DFT results

compound	case	theory	mean of the two in-plane normal stresses (positive in tension) [GPa]
m-phase HfO₂ (P21/c) containing aluminum at 6.25% and tantalum at 6.25% of all cations	Hf₂₈Al₂Ta₂O₆₄ SQS supercell, one configuration, matched to the polar phase's (001) plane at +2% biaxial strain, own lowest-energy orientation	r²SCAN+rVV10	0.7